- TiSn2S6 (P-3m1, trigonal), +2.4% biaxial strain in the (0001) plane: PBE+D3(BJ) (remark: doubtful) electron band mass 0.45 mₑ
- YGaAl2N4 (P-42m, tetragonal): DFT-PBEsol incompressibility 165 GPa
- Mg3PAs (Pmm2, orthorhombic): DFT-PBEsol polycrystalline shear modulus in the Voigt-Reuss-Hill approximation 29.60 GPa, polycrystalline Young's modulus (Hill) 74.37 GPa
- GeZn2PSb (P4mm): DFT-PBEsol average DOS within approximately ±0.2 eV of the Fermi level 0.333 states/eV per atom
- RbSbO2 (C2/c, monoclinic): DFT-PBEsol calculated lowest direct bandgap 2.122 eV
- SrNiPt (Imma, orthorhombic): SevenNet-0 (machine-learned potential) ΔEf -0.4 eV/atom
- CuZnO2 (P4/mmm, tetragonal): DFT-PBEsol average DOS within approximately ±0.2 eV of the Fermi level 0.379 states/eV per atom, Fermi velocity averaged over the Fermi surface 4.534 10⁵ m/s
- TiVS4 (P-3m1, trigonal): LAK magnetization M 0.2 μ_B/atom
- TiSSe, isolated sheet, on the lattice of HfSSe: DFT-HSE06 calculated VBM–CBM gap 0.9 eV
- Y3TiO6 (P-62m), +0.75% biaxial strain in the (0001) plane: DFT-PBEsol average DOS within approximately ±0.2 eV of the Fermi level 0.470 states/eV per atom, spin polarization near EF 69.75 %, max. atomic spin moment ms 0.507 μ_B, elastic strain energy 0.726 meV/atom, average in-plane stress (σxx + σyy)/2 (tensile > 0) 1.121 GPa
- TiNbVN3 (Imm2, orthorhombic), +1.5% biaxial strain in the (100) plane: DFT (LDA) d_max from Ti to its first coordination shell 2.139 Å, strain perpendicular to the (100) plane -1.031 %
- Sb2Te3, sheet, +2% biaxial strain in its plane: DFT-PBE lowest zone-center optical phonon frequency (negative if imaginary) 43.61 cm⁻¹